Simulation summary

1. CsSr2AsCl2 (P-6m2, hexagonal), +2.25% shear strain between [0001] and [1-100]: PBEsol elastic strain energy 0.607 meV/atom, shear stress component 0.259 GPa
2. Ba2Si (Fm-3m, cubic), +0.75% biaxial strain in the (001) plane: PBEsol elastic strain energy 0.585 meV/atom, average in-plane stress (tensile positive) 0.391 GPa
3. stannite Cu2CdSiTe4 (I-42m, tetragonal), +2.4% uniaxial strain along [110]: PET-OMAD-S (machine-learned potential) elastic strain energy 2.628 meV/atom, uniaxial stress (tension positive) 1.306 GPa
4. anti-litharge CuI, -1% uniaxial strain along [110]: optB88-vdW elastic strain energy -0.069 meV/atom, uniaxial stress (tension positive) 0.071 GPa
5. WMoN2 (P3m1), +3% biaxial strain in the (0001) plane, other dimensions held: r²SCAN (remark: doubtful) elastic strain energy 46.09 meV/atom
6. PrHg2 (P6/mmm, hexagonal), +2.4% shear strain between [1-100] and [0001]: SevenNet-0 (machine-learned potential) (remark: not the ground state) elastic strain energy 0.809 meV/atom, shear stress component 0.407 GPa
7. hexagonal BN, +1% biaxial strain in the (0001) plane: rev-vdW-DF2 elastic strain energy 5.696 meV/atom, average in-plane stress (tensile positive) 10.29 GPa
8. Fe2CoPt (Amm2, orthorhombic), +3% uniaxial strain along [001], other dimensions held: EAM (force field) elastic strain energy 6.093 meV/atom, uniaxial stress (tension positive) 5.485 GPa
9. GaS, 2D form, +0.75% uniaxial strain in its plane, at right angles to a shortest lattice vector: PBEsol elastic strain energy 0.287 meV/atom, uniaxial stress (tension positive) 0.611 N/m
10. zinc blende HgSe (F-43m, cubic), +2.4% biaxial strain in the (111) plane, other dimensions held: PBEsol elastic strain energy 11.22 meV/atom, average in-plane stress (tensile positive) 2.535 GPa
11. Bi2Te2Se, sheet, -0.8% biaxial strain in its plane: PBEsol elastic strain energy 1.029 meV/atom, average in-plane stress (tensile positive) -0.645 N/m
12. MgZnPI (P3m1, trigonal), +1.6% biaxial strain in the (0001) plane, other dimensions held: PBEsol elastic strain energy 4.147 meV/atom, average in-plane stress (tensile positive) 1.530 GPa
13. Sr3SnTi2O9 (Cmmm, orthorhombic), +1.6% biaxial strain in the (001) plane: PBEsol elastic strain energy 6.586 meV/atom, average in-plane stress (tensile positive) 5.437 GPa
14. PtS2 (P-3m1, trigonal), -0.5% uniaxial strain along [11-20]: GFN1-xTB (tight binding) elastic strain energy -59.21 meV/atom, uniaxial stress (tension positive) 7.524 GPa
15. LiLaBi2 (P4/nmm, tetragonal), -1.5% uniaxial strain along [110]: PET-OMat-S (machine-learned potential) elastic strain energy 1.861 meV/atom, uniaxial stress (tension positive) -1.280 GPa
16. Co5Pd (Amm2, orthorhombic), -1.5% biaxial strain in the (001) plane: MEAM (force field) elastic strain energy 6.923 meV/atom, average in-plane stress (tensile positive) -6.362 GPa
17. ordered In0.5Ga0.5P (P3m1, trigonal), -1.6% biaxial strain in the (0001) plane: GFN1-xTB (tight binding) elastic strain energy 5.686 meV/atom, average in-plane stress (tensile positive) -2.407 GPa
18. SnSe (Cmcm), -0.5% uniaxial strain along [100]: vdW-DF-C09 elastic strain energy 0.128 meV/atom, uniaxial stress (tension positive) -0.316 GPa
19. Mo4S4SeTe3 (P3m1), +0.5% biaxial strain in the (0001) plane: rev-vdW-DF2 elastic strain energy 0.629 meV/atom, average in-plane stress (tensile positive) 1.075 GPa
20. ordered Mg0.4Zn0.6O (Cm, monoclinic), -0.5% biaxial strain in the (001) plane: SevenNet-0 (machine-learned potential) elastic strain energy 0.267 meV/atom, average in-plane stress (tensile positive) -0.696 GPa
21. 4H-Ge (P63/mmc, hexagonal), -3% biaxial strain in the (10-10) plane: PET-MAD-S 1.6 (machine-learned potential) elastic strain energy 17.01 meV/atom, average in-plane stress (tensile positive) -4.247 GPa
22. ordered Zr0.25Ti0.75Si (P21/m, monoclinic), +2.25% uniaxial strain along [010], other dimensions held: PBEsol elastic strain energy 6.209 meV/atom, uniaxial stress (tension positive) 5.765 GPa
23. NaLiSb2Se4 (Pmm2, orthorhombic), +1% uniaxial strain along [001]: r²SCAN elastic strain energy 0.250 meV/atom, uniaxial stress (tension positive) 0.319 GPa
24. FePtNi6 (P4/mmm, tetragonal), +4.5% biaxial strain in the (001) plane, other dimensions held: PET-OMat-S (machine-learned potential) elastic strain energy 55.25 meV/atom, average in-plane stress (tensile positive) 15.35 GPa
25. CoNiSi4 (P4/mmm, tetragonal), -3.6% biaxial strain in the (001) plane: GFN1-xTB (tight binding) elastic strain energy 9.466 meV/atom, average in-plane stress (tensile positive) -2.509 GPa
26. BiSbSe3, 2D form, -2% uniaxial strain along a shortest lattice vector: PBE elastic strain energy 2.435 meV/atom, uniaxial stress (tension positive) -1.312 N/m
27. ordered Mg0.25Zn0.75O (P3m1, trigonal), +1% biaxial strain in the (0001) plane: LDA elastic strain energy 1.442 meV/atom, average in-plane stress (tensile positive) 1.940 GPa
28. NaScMn4As4 (C2/m, monoclinic), -1% biaxial strain in the (010) plane: MACE-MPA-0 (machine-learned potential) elastic strain energy 1.010 meV/atom, average in-plane stress (tensile positive) -1.006 GPa
29. TiSnS4 (Imma, orthorhombic), -0.5% uniaxial strain along [010]: SevenNet-l3i5 (machine-learned potential) elastic strain energy 0.087 meV/atom, uniaxial stress (tension positive) -0.248 GPa
30. Al2NP (R3m, rhombohedral), -0.75% biaxial strain in the (0001) plane: optB86b-vdW elastic strain energy 1.246 meV/atom, average in-plane stress (tensile positive) -1.697 GPa
31. IrCoSi2 (P21), +2.4% uniaxial strain along [001]: MACE-MPA-0 (machine-learned potential) elastic strain energy 3.904 meV/atom, uniaxial stress (tension positive) 4.160 GPa
32. GeSi2O6 (C2, monoclinic), -2% biaxial strain in the (001) plane: PBEsol elastic strain energy 3.135 meV/atom, average in-plane stress (tensile positive) -1.606 GPa